Computed values

Q: What does rev-vdW-DF2 give for the surface step cyclo[CH(SiH₃)CHCHCHCH]* → cyclo[CH(SiH₂)CHCHCHCH]* + H* on the Ru/Si-terminated CsCl-type RuSi(110) surface (remark: it probably has a faster way to split)?
A: The Si–H distance in the transition state, breaking bond is 3.17 Å, the TS imaginary mode frequency with a frozen slab (absolute value) is 402 cm⁻¹, the net Bader charge on the adsorbate in the activated complex is -0.28 e and the E_ZPE(TS) − E_ZPE(IS) is -0.07 eV.

Task: estimate the rev-vdW-DF2 result for the splitting of adsorbed SiH₃N(CH₃)₂ into adsorbed SiH₂N(CH₃)₂ and one hydrogen adatom on the silicon-terminated (210) face of HfSi (axis lengths b < c < a).
Answer: Si–H distance in the transition state, breaking bond 2.04 Å, TS imaginary mode frequency with a frozen slab (absolute value) 533 cm⁻¹, net Bader charge on the adsorbate in the activated complex -0.76 e and E_ZPE(TS) − E_ZPE(IS) -0.08 eV

Q: What does rev-vdW-DF2 give for SiHOC(CF₃)(CHC(CF₃)(O))(ads) → SiOC(CF₃)(CHC(CF₃)(O))(ads) + H(ads) on Ru(0001)?
A: The Si–H distance in the transition state, breaking bond is 2.13 Å, the TS imaginary mode frequency with a frozen slab (absolute value) is 462 cm⁻¹, the net Bader charge on the adsorbate in the activated complex is -0.45 e and the E_ZPE(TS) − E_ZPE(IS) is -0.08 eV.

Task: estimate the rev-vdW-DF2 result for adsorbed Si₃H₈ + adsorbed Br → adsorbed SiH₃SiH₂SiH₂ + adsorbed HBr on Si-terminated TaSi₂(101̄2).
Answer: Si–H distance in the transition state, breaking bond 2.03 Å, TS H···Br distance (bond formation) 1.77 Å, TS imaginary mode frequency with a frozen slab (absolute value) 785 cm⁻¹, net Bader charge on the adsorbate in the activated complex -0.71 e and E_ZPE(TS) − E_ZPE(IS) -0.12 eV

Q: What does rev-vdW-DF2 give for the reaction SiHF3* → SiF3* + H* on Si/Ti-terminated Ti5Si3(0001) (remark: the program warned about an electronic state; the barrier may be too low, as DFT didn't follow the whole path; it probably has a faster way to split)?
A: The Si–H distance in the transition state, breaking bond is 2.49 Å, the TS imaginary mode frequency with a frozen slab (absolute value) is 327 cm⁻¹, the net Bader charge on the adsorbate in the activated complex is -1.27 e and the E_ZPE(TS) − E_ZPE(IS) is -0.09 eV.

Q: What does rev-vdW-DF2 give for the reaction SiHCl* → SiCl* + H* on Ir(111) (remark: the saddle is mainly another motion than the bond's breaking)?
A: The Si–H distance in the transition state, breaking bond is 1.52 Å, the TS imaginary mode frequency with a frozen slab (absolute value) is 68 cm⁻¹, the net Bader charge on the adsorbate in the activated complex is 0.79 e and the E_ZPE(TS) − E_ZPE(IS) is -0.02 eV.

Task: estimate the rev-vdW-DF2 result for the reaction SiH4* → SiH3* + H* on Si-terminated tetragonal MoSi2(112) precovered with 7.3 O per nm² (1.24 nm² cell) (remark: the layer has a lower arrangement that the search missed; the surface itself rearranges; counts from the reactant's rearranged layer; may include a further rebuilding of the surface).
Answer: Si–H distance in the transition state, breaking bond 1.67 Å, TS imaginary mode frequency with a frozen slab (absolute value) 236 cm⁻¹, net Bader charge on the adsorbate in the activated complex -0.20 e and E_ZPE(TS) − E_ZPE(IS) -0.05 eV

Task: estimate the rev-vdW-DF2 result for the elementary step SiH₂* + * → SiH* + H* on NiSi₂(111) with Si termination.
Answer: Si–H distance in the transition state, breaking bond 1.98 Å, TS imaginary mode frequency with a frozen slab (absolute value) 767 cm⁻¹, net Bader charge on the adsorbate in the activated complex -0.15 e and E_ZPE(TS) − E_ZPE(IS) -0.09 eV

Q: What does rev-vdW-DF2 give for the CoSi(100) surface reaction SiH₂N(C(CH₃)(NCH(CH₃)₂))(CH(CH₃)₂) → SiHN(C(CH₃)(NCH(CH₃)₂))(CH(CH₃)₂) + H (Co/Si termination, all species adsorbed)?
A: The Si–H distance in the transition state, breaking bond is 2.33 Å, the TS imaginary mode frequency with a frozen slab (absolute value) is 251 cm⁻¹, the net Bader charge on the adsorbate in the activated complex is -0.18 e and the E_ZPE(TS) − E_ZPE(IS) is -0.08 eV.

Q: What does rev-vdW-DF2 give for dissociation of adsorbed SiH₃Cl into adsorbed SiH₂Cl and an adsorbed H atom on Ni-terminated δ-Ni₂Si(100) (axes b < a < c) (remark: it probably has a faster way to split)?
A: The Si–H distance in the transition state, breaking bond is 2.10 Å, the TS imaginary mode frequency with a frozen slab (absolute value) is 434 cm⁻¹, the net Bader charge on the adsorbate in the activated complex is -0.07 e and the E_ZPE(TS) − E_ZPE(IS) is -0.04 eV.

Q: What does rev-vdW-DF2 give for the elementary step SiHOH* + * → SiOH* + H* on Mo₃Si(110) with Si termination?
A: The Si–H distance in the transition state, breaking bond is 2.46 Å, the TS imaginary mode frequency with a frozen slab (absolute value) is 424 cm⁻¹, the net Bader charge on the adsorbate in the activated complex is -0.31 e and the E_ZPE(TS) − E_ZPE(IS) is -0.07 eV.

Task: estimate the rev-vdW-DF2 result for the reaction SiH2OH* → SiHOH* + H* on Mo(111).
Answer: Si–H distance in the transition state, breaking bond 1.81 Å, TS imaginary mode frequency with a frozen slab (absolute value) 524 cm⁻¹, net Bader charge on the adsorbate in the activated complex -0.80 e and E_ZPE(TS) − E_ZPE(IS) -0.05 eV

Task: estimate the rev-vdW-DF2 result for SiH₃N(CH₃)₂* -> SiH₂N(CH₃)₂* + H* on IrSi(011) with Si termination, in the b < a < c setting (remark: it probably has a faster way to split; the saddle is mainly another motion than the bond's breaking).
Answer: Si–H distance in the transition state, breaking bond 1.53 Å, TS imaginary mode frequency with a frozen slab (absolute value) 38 cm⁻¹, net Bader charge on the adsorbate in the activated complex -0.05 e and E_ZPE(TS) − E_ZPE(IS) -0.02 eV

Task: estimate the rev-vdW-DF2 result for the reaction SiHBr2* → SiBr2* + H* on Si-terminated ZrSi2(021) (axes c < a < b).
Answer: Si–H distance in the transition state, breaking bond 1.99 Å, TS imaginary mode frequency with a frozen slab (absolute value) 564 cm⁻¹, net Bader charge on the adsorbate in the activated complex -0.72 e and E_ZPE(TS) − E_ZPE(IS) -0.10 eV

Task: estimate the rev-vdW-DF2 result for *SiHCH₃ → *SiCH₃ + *H over W(110).
Answer: Si–H distance in the transition state, breaking bond 1.98 Å, TS imaginary mode frequency with a frozen slab (absolute value) 439 cm⁻¹, net Bader charge on the adsorbate in the activated complex -0.38 e and E_ZPE(TS) − E_ZPE(IS) -0.05 eV

Q: What does rev-vdW-DF2 give for the decomposition of adsorbed SiHN(C(CH₃)(NCH₃))(CH₃) to adsorbed SiN(C(CH₃)(NCH₃))(CH₃) and an adsorbed hydrogen atom on the silicon-terminated (111) surface of CoSi₂?
A: The Si–H distance in the transition state, breaking bond is 2.02 Å, the TS imaginary mode frequency with a frozen slab (absolute value) is 626 cm⁻¹, the net Bader charge on the adsorbate in the activated complex is -0.53 e and the E_ZPE(TS) − E_ZPE(IS) is -0.10 eV.

Task: estimate the rev-vdW-DF2 result for the reaction SiH3F* → SiH2F* + H* on Si-terminated C49-TiSi2(021) (axes a < c < b).
Answer: Si–H distance in the transition state, breaking bond 2.06 Å, TS imaginary mode frequency with a frozen slab (absolute value) 132 cm⁻¹, net Bader charge on the adsorbate in the activated complex -0.68 e and E_ZPE(TS) − E_ZPE(IS) -0.08 eV

Task: estimate the rev-vdW-DF2 result for SiH₃CH₂CHCH₂(ads) → SiH₂CH₂CHCH₂(ads) + H(ads) on NiSi(111) with mixed Ni/Si termination.
Answer: Si–H distance in the transition state, breaking bond 1.64 Å, TS imaginary mode frequency with a frozen slab (absolute value) 61 cm⁻¹, net Bader charge on the adsorbate in the activated complex -1.14 e and E_ZPE(TS) − E_ZPE(IS) -0.01 eV

Task: estimate the rev-vdW-DF2 result for cleavage of hydrogen from surface-bound SiHCl₂, with SiCl₂ and H both staying adsorbed, on tetragonal WSi₂(112) terminated by silicon.
Answer: Si–H distance in the transition state, breaking bond 1.64 Å, TS imaginary mode frequency with a frozen slab (absolute value) 49 cm⁻¹, net Bader charge on the adsorbate in the activated complex -0.34 e and E_ZPE(TS) − E_ZPE(IS) -0.06 eV

Task: estimate the rev-vdW-DF2 result for the elementary step SiH₃N(CH₃)₂* + * → SiH₂N(CH₃)₂* + H* on NbSi₂(101̄2) with Si termination (remark: it probably has a faster way to split).
Answer: Si–H distance in the transition state, breaking bond 2.06 Å, TS imaginary mode frequency with a frozen slab (absolute value) 551 cm⁻¹, net Bader charge on the adsorbate in the activated complex -0.79 e and E_ZPE(TS) − E_ZPE(IS) -0.06 eV

Task: estimate the rev-vdW-DF2 result for the reaction SiHCH3* → SiCH3* + H* on Si-terminated MnP-type RhSi(011) (axes b < a < c).
Answer: Si–H distance in the transition state, breaking bond 3.03 Å, TS imaginary mode frequency with a frozen slab (absolute value) 56 cm⁻¹, net Bader charge on the adsorbate in the activated complex 0.24 e and E_ZPE(TS) − E_ZPE(IS) -0.03 eV

Task: estimate the rev-vdW-DF2 result for SiHN(CH₃)₂* -> SiN(CH₃)₂* + H* on PtSi(011) with Si termination, in the b < a < c setting.
Answer: Si–H distance in the transition state, breaking bond 2.37 Å, TS imaginary mode frequency with a frozen slab (absolute value) 118 cm⁻¹, net Bader charge on the adsorbate in the activated complex -0.44 e and E_ZPE(TS) − E_ZPE(IS) -0.06 eV

Task: estimate the rev-vdW-DF2 result for the reaction SiHF* → SiF* + H* on Rh(211).
Answer: Si–H distance in the transition state, breaking bond 2.05 Å, TS imaginary mode frequency with a frozen slab (absolute value) 576 cm⁻¹, net Bader charge on the adsorbate in the activated complex 0.51 e and E_ZPE(TS) − E_ZPE(IS) 0.02 eV

Task: estimate the rev-vdW-DF2 result for the splitting of adsorbed SiH₄ into adsorbed SiH₃ and one hydrogen adatom on the silicon-terminated (210) face of TiSi (axis lengths b < c < a).
Answer: Si–H distance in the transition state, breaking bond 2.15 Å, TS imaginary mode frequency with a frozen slab (absolute value) 662 cm⁻¹, net Bader charge on the adsorbate in the activated complex -0.72 e and E_ZPE(TS) − E_ZPE(IS) -0.10 eV